Calculated properties

- AlGa2NiPd2Ti3 (Amm2): PBEsol average DOS within approximately ±0.2 eV of the Fermi level 0.688 states/eV per atom
- Zr4CrCN4 (Imm2): r2SCAN average DOS within approximately ±0.2 eV of the Fermi level 0.281 states/eV per atom, DOS spin polarization near E_F -1.75 %, largest atomic spin magnetic moment 2.782 Bohr magnetons
- Ti4Si2SnPb (P2/m): MS0 average DOS within approximately ±0.2 eV of the Fermi level 0.578 states/eV per atom
- MgPt2Al (P4/mmm), +1% uniaxial strain along [001]: MS0 average DOS within approximately ±0.2 eV of the Fermi level 0.232 states/eV per atom, average Fermi velocity 8.963 10⁵ m/s, strain energy E_s 0.768 meV per atom, axial stress under uniaxial loading (tensile positive) 1.522 GPa
- Cu3Au-type Ir3Ti, at 8 GPa: AM05 average DOS within approximately ±0.2 eV of the Fermi level 0.667 states/eV per atom, average Fermi velocity 4.943 10⁵ m/s
- W2V2C3 (C2/m): AM05 average DOS within approximately ±0.2 eV of the Fermi level 0.519 states/eV per atom
- Sn3S4Te2 (P-3m1), on the lattice of Ti3S4Te2: TPSS average DOS within approximately ±0.2 eV of the Fermi level 0.391 states/eV per atom
- Fe4MnV (F-43m): WC (remark: doubtful) average DOS within approximately ±0.2 eV of the Fermi level 0.906 states/eV per atom, DOS spin polarization near E_F -18.75 %, largest atomic spin magnetic moment 3.534 Bohr magnetons
- Ag5Si (Amm2), +3% uniaxial strain along [100]: r2SCAN average DOS within approximately ±0.2 eV of the Fermi level 0.288 states/eV per atom, strain energy E_s 3.455 meV per atom, axial stress under uniaxial loading (tensile positive) 2.285 GPa
- Nb3Si2 (P4/mbm), at 15 GPa: SCAN (remark: doubtful: the average over energy may be far from the value at the Fermi level itself, and can even change the other way) average DOS within approximately ±0.2 eV of the Fermi level 0.611 states/eV per atom
- NiTa6As2 (P-62m): LDA average DOS within approximately ±0.2 eV of the Fermi level 0.796 states/eV per atom
- CsCl-type AlRh, +2% biaxial strain in the (110) plane, other dimensions held: TASK average DOS within approximately ±0.2 eV of the Fermi level 0.294 states/eV per atom, average Fermi velocity 5.741 10⁵ m/s